Calculated properties

When a shorted capacitor of polar (Pca21) ZrO2 (001) between Zr-ended ZrB2(0001) electrodes (8 cation planes thick, AlB2-type ZrB2 strained to fit the film, abrupt single-domain model, polarization counted from cubic fluorite, planes counted from the interface that the polarization points away from) is calculated with r2SCAN+rVV10 (remark: not checked against measurements; the film became distorted at an interface), the N(E_F) in cation plane 1 is 0.092 per eV per cation, the N(E_F) in cation plane 2 is 0.0098 per eV per cation, the N(E_F) in cation plane 3 is 0.0016 per eV per cation, the N(E_F) in cation plane 4 is 0.00034 per eV per cation, the N(E_F) in cation plane 5 is 0.0013 per eV per cation and the N(E_F) in cation plane 6 is 0.019 per eV per cation. We ran r2SCAN+rVV10 on a freestanding (100)-oriented film of TiO2 in the α-PbO2 structure (Pbcn, 6 cation layers thick) (planes indexed using lattice constants 4.5, 5.5, 4.9 Å, after adsorption of 3 H2O on each face of the 27 Å² cell) (remark: not checked against measurements) and found that its percentage change from bulk in the separation of cation layers 1 and 2 (labelled from the surface inwards, mean of upper and lower faces) is 0.3 %, its percentage change from bulk in the separation of cation layers 2 and 3 (labelled from the surface inwards, mean of upper and lower faces) is -0.2 % and its percentage change from bulk in the separation of cation layers 3 and 4 (labelled from the surface inwards, mean of upper and lower faces) is -0.1 %. When Sn-O bond breaking by HF2⁻(aq) in SnO2 modeled as a Sn(OH)3-OSn(OH)3 cluster (6 added explicit waters, c(etchant) = 1 mol/L, via initial addition of the new group to the metal) is calculated with ωB97M-V/SMD//B3LYP-D4 (remark: this method missed its lab check; the change with temperature is unreliable; the metal has fewer neighbors than in many solids, so may react far more easily than its film; the metal may hold too few waters; ωB97M-V's barriers on metals are below measured ones; forms with a further bridge, which can be much lower, were left out), the ΔG‡ at 80 °C (maximum rise in G from the reactants or any prior minimum) is 61.1 kJ/mol and the lg(k/s⁻¹) per bond from Eyring theory at 80 °C and c(etchant) = 1 mol/L is 3.8. We ran HSE06 on a pair made of a vanadium atom occupying a Si lattice site and a H interstitial defect in 4H-silicon carbide (space group P6_3mc) (4H polytype, charge -2, spin 1, on the quasi-cubic site of Si, about Cs symmetry, nucleus: Si with 4 C at 1.83 to 1.93 Å and 1 H at 1.87 Å, 2.94 Å from the atom with the most spin, mean of 2 alike) and found that its integrated spin magnetization in the atom's Voronoi volume is 0.010 electrons, its net s-electron spin within the atom's projector augmented-wave sphere is 0.004 electrons, its PAW-sphere p spin population of the atom is 0.003 electrons and its atomic d spin population ρ_d (PAW sphere) is 0.001 electrons. We ran HSE06+D3(BJ) on F at an N vacancy near the interface of hexagonal BN with monolayer MoS2 (1.8 Å into the h-BN from interface 1) (remark: one site in one model) and found that its net spin polarization N↑ − N↓ in charge state +1 is 1 μB, its nearest-neighbor distance of the F atom, to B, charge state +1 is 1.510 Å, its net atomic charge on the F atom from IAO population analysis, charge state +1 is -0.16 e and its Hirshfeld spin population of the most spin-polarized atom, B, charge state +1 is 0.50 μB. When Mg at one N site 0.8 Å deep in the N-terminated ε-TaN(10-11) slab (Mg does not stay on-site when relaxed) is calculated with rev-vdW-DF2, the Mg z-coordinate relative to the top atoms of the clean slab (positive towards vacuum) is 1.03 Å, the Δr(Mg) relative to the lattice site is 2.01 Å, the shortest Mg–N distance is 2.13 Å, the shortest Mg–Ta distance is 2.91 Å, the q_Bader(Mg) is 1.07 e and the largest atomic displacement in the host lattice is 0.15 Å. When Pt_i migration in C-type scandia (path: the lowest for long-range travel, charge +2) is calculated with PBEsol (remark: a rival form or path lies close; not checked against measurements), the pressure derivative of the migration barrier, dE_m/dP is 6.0 Å3, the biaxial strain sensitivity of the activation energy for migration, (001) plane, tension positive, signed minimum over orientations is -146 meV/%, the biaxial strain sensitivity of the activation energy for migration, (001) plane, tension positive, signed maximum over orientations is -28 meV/%, the smallest signed change in migration barrier per unit tensile strain over all orientations, uniaxial stress along [110] is -110 meV/% and the largest (most positive) strain coefficient of the migration energy among orientations, under uniaxial tension along [110] is 77 meV/%. When a Zn atom (bonded to 4 O; 3.53 Å from the defect) at an O vacancy holding one H (charge +1; as H on metal; the missing O was bonded to 1 In and 3 Zn; nearest metals Zn at 2.0 Å, Zn at 2.1 Å, In at 2.4 Å, Zn at 2.8 Å and Zn at 3.4 Å) in a-In-Zn-O (cation ratio In:Zn = 1:3) is calculated with r²SCAN (remark: such values missed their lab check; a learned potential made the glass), the QCC C_Q for Zn-67 is 16.3 MHz and the quadrupolar asymmetry parameter η_Q is 0.86. We ran rev-vdW-DF2 on surface decomposition of C2H4* to CH2CH* + H* on the Al termination of Ni2Al3(10-11) and found that its breaking C-H bond distance at the TS is 1.85 Å, its TS imaginary mode frequency with a frozen slab (absolute value) is 712 cm^-1, its net Bader charge of the adsorbate at the transition state is -1.56 e and its E_ZPE(TS) − E_ZPE(IS) is -0.17 eV. We ran r2SCAN+rVV10 on diamond(100)-(2×1), with one H on each dimer atom, after replacing 4.0 H per nm² by Br (1.01 nm² slab cell) and found that its avg. Bader partial charge prior to modification, surface C binding 1 added Br is 0.01 e, its mean net atomic charge (Bader) after modification, surface C with 1 added Br neighbors is -0.02 e, its starting mean length of the surviving C–C back bonds at surface C to which 1 added Br will be bonded is 1.566 Å and its average backbond length to C after the modification for surface C bound to 1 of the added Br (intact backbonds only) is 1.561 Å. We ran PBEsol on HSE06 geometries on a Zn atom occupying a Si lattice site (Zn_Si) in zinc-blende Si0.5Ge0.5 (an ordered alloy, charge 0, spin 1, about C3v symmetry, nucleus: Si with 4 Ge at 2.40 to 2.41 Å, 2.4 Å from the atom with the most spin, mean of 6 alike) (remark: probably depends on the cell's size) and found that its integrated spin magnetization in the atom's Voronoi volume is 0.030 electrons. We ran DD-r2SCAN on a C–Hf defect pair (C_Si–Hf_Si) in beta-silicon nitride (overall spin moment 0 μB when the defect charge is -2, 1 μB when it is -3) (remark: it has rearranged away from the named sites; such values missed their lab check) and found that its vertical emission energy for radiative electron capture at charge state -2 is 0.86 eV, its optical ionization energy (vertical) for electron detrapping from charge -3 is 2.73 eV, its vertical PL energy, valence band hole captured by the defect at q = -3 is 4.22 eV and its vertical photoionization energy for hole emission from charge state -2 is 6.09 eV. When thermal ALD of RuAl on Al-terminated RuAl(100) from Ru(chd)(CO)3, then Al(CH3CH(CH2)CH3)3 (doses: 10 Pa for 2 s then 100 Pa for 10 s, with 5 s purges, chd: 1,3-cyclohexadiene) is calculated with a mean-field microkinetic model on optB88-vdW//rev-vdW-DF2 (worse than guessing on published processes) (remark: this model missed its lab check; growth from the precursor alone may be false; the model has no sink for the precursor's carbon, so any that stays limits growth; no growth of RuAl, with solid Al2O3 favoured; that may be false, as this functional puts deposition too far uphill; the co-reactant alone keeps depositing its own metal; not yet steady), the net Al growth per cycle at 100 °C is 0.063 atoms/nm². We ran HSE06 ΔSCF on r2SCAN+rVV10 geometries on a surface P atom (bonded to 3 In, and to Zn of the adsorbate; 0.3 Å below the adsorbate-free surface's top heavy atom) beside the adsorbed product of the step ZnEt2 → ZnEt* + Et* on clean InP(110) slab (surface concentration Γ = 0.68 nm⁻²) (remark: its lab check passed, but had no case like this; the product may have lower forms) and found that its E_B(P 2p3/2) (adsorbate-free surface E_vac = 0, calibrated to one experimental line) is 133.50 eV and its E_B(P 2p3/2) − E_B(substrate P 2p3/2) is 0.16 eV. When non-polar orthorhombic (Pbcn) Hf0.5Zr0.5O2 with Sc on 9.38% of the cation sites and V on 9.38% of the cation sites (stress-free, one quasi-random Hf13Zr13Sc3V3O64 cell) is calculated with PBEsol (remark: not checked against measurements), the pseudocubic short-axis length is 4.895 Å, the intermediate pseudocubic lattice parameter is 5.153 Å and the longest pseudocubic lattice constant is 5.670 Å. We ran HSE06 on a Ge–Mn defect pair (Ge_Ga–Mn_Ga) in gallium(III) nitride (overall spin moment 4 μB when the defect charge is +1, 5 μB when it is 0) (remark: such values missed their lab check) and found that its FWHM at 0 K of the luminescence from electron capture by a centre of charge +1 is 0.51 eV and its PL FWHM (0 K, hole capture, initial charge 0) is 0.43 eV. We ran rev-vdW-DF2 on Si2Cl6/Si-terminated NbSi2(10-12) with an Cl precoverage of 7.8 nm⁻² (slab cell with a surface area of 1.53 nm²) (remark: this method missed its lab check on clean surfaces; the surface itself rearranges; the layer rearranges into a lower form than its reference) and found that its adsorption energy, with more negative values meaning stronger binding is -0.44 eV and its ΔΔE_ads vs. clean surface (positive = weaker binding) is 0.08 eV. When CH2OH/Ru(0001) (methylcyclopentadienyl precoverage 1.9 nm⁻²) (slab cell with a surface area of 1.59 nm²) is calculated with rev-vdW-DF2, the shortest C-Ru distance (adsorbate C, surface Ru) is 2.13 Å, the shortest O-Ru distance (adsorbate O, surface Ru) is 2.25 Å, the C–H bond length in the adsorbate is 1.10 Å, the C–O bond length in the adsorbate is 1.49 Å and the O–H bond length in the adsorbate is 0.98 Å. We ran DD-PBE0 on HSE06 geometries on a F–vacancy defect pair (F_O–V_Mg) in magnesia (charge +1, spin 1, about Cs symmetry, nucleus: Mg with 6 O at 2.00 to 2.24 Å, 4.8 Å from the atom with the most spin) (remark: HSE06, which gave the structure, may spread the hole too far) and found that its ²⁵Mg nuclear quadrupole coupling constant is 6.01 MHz and its integrated spin magnetization in the atom's Voronoi volume is 0.008 electrons. When Bi solute substituting for Rh at the edge dislocation with Burgers vector 1/2⟨110⟩ in rhodium metal (space group Fm-3m) (slip vector 1/2⟨110⟩ on (111), line sense along ⟨112⟩, one defect per 9.3 Å of dislocation length) is calculated with PBEsol, the shortest interatomic distance to Bi in the bulk crystal is 2.74 Å and the net charge on the bismuth atom from Löwdin population analysis, in the bulk is 0.09 e. When an ordered monolayer of the thiol C10H5F17S (R-SH → RS* + H*, R = 1H,1H,2H,2H-perfluorodecyl, H* on a surface anion) on bare rutile GeO2(110) (3.74 molecules per nm², 2 per cell) is calculated with BEEF-vdW on rev-vdW-DF2 geometries (remark: this kind of calculation missed its lab check; sensitive to the slab's thickness; such changes were mostly too negative), the work function shift ΔΦ on coating (vacuum-level step, excluding band bending) is -0.40 eV. When a (-201)-cut slab of θ-Al2O3 (C2/m) with 4 cationic layers and vacuum on both sides (indices defined for lattice constants 11.8, 2.9, 5.6 Å, nothing adsorbed) is calculated with r2SCAN on r2SCAN+rVV10 geometries (remark: not checked against measurements), the surface formation energy (mean of both faces) is 1.5 J/m2. When Ge_As at the Ga core of the 90° Shockley partial dislocation in gallium(III) arsenide (space group F-43m) (Burgers vector 1/6⟨112⟩, line along ⟨110⟩, glide plane (111), core structure: glide set, with the double-period reconstruction, one defect per 16.0 Å of line) is calculated with dielectric-dependent r2SCAN hybrid on r2SCAN geometries (remark: the same calculation in r2SCAN missed its lab check in Si; includes the potential of a charged line, which depends on the cell), the binding energy to the dislocation (positive = attractive) for a mid-gap Fermi level, charge state +1 at the core and -1 in the bulk is 0.16 eV. When zinc- and silicon-codoped wurtzite AlN, with 16.7% and 16.7% of cation sites occupied, respectively ((0001) thin film, in-plane biaxial strain +2%, one Al32Zn8Si8N48 quasirandom supercell, homogeneous ferroelectric switching along the path through the planar h-BN-like configuration) is calculated with r2SCAN+rVV10 (remark: this method missed its lab check; real films switch at far lower fields), the E_c,int from the path's maximum slope, forward direction is 35.2 MV/cm and the backward intrinsic coercive field (maximum-slope estimate from the switching path) is 35.1 MV/cm.